Computed values

At the r2SCAN+rVV10 level, a CaH2 (001) (Pnma)/Ge (111) (Fd-3m) junction shows a work of separation of 1.22 J/m^2, a minimum interfacial distance of 1.62 angstrom and an interface dipole Δ of -1.54 eV.
At the r2SCAN+rVV10 level, an Ag (110) (Fm-3m)/ZrOS (110) (P213) junction (remark: this method failed a lab check: work of separation) shows a work of separation of 0.967 J/m^2.
At the r2SCAN+rVV10 level, a SrZrO3 (100) (Pm-3m)/GaAs (100) (F-43m) junction, fit 2 shows a work of separation of 1.36 J/m^2, a minimum interfacial distance of 1.88 angstrom and an interface dipole Δ of -1.14 eV.
At the r2SCAN+rVV10 level, a ZrS2 (0001) (P-3m1)/PbS (111) (Fm-3m) junction shows a work of separation of 0.260 J/m^2, a minimum interfacial distance of 3.08 angstrom and an interface dipole Δ of 1.34 eV.